Computed values

Within r²SCAN, YNi3Si2 (#191) is found to have a Ranganathan–Ostoja-Starzewski anisotropy index of 0.10.

Within r²SCAN with spin–orbit coupling, MoFeNiIr (#119) is found to have a MAE/V of -0.031 MJ/m³ and an E_MAE of -0.010 meV per magnetic atom.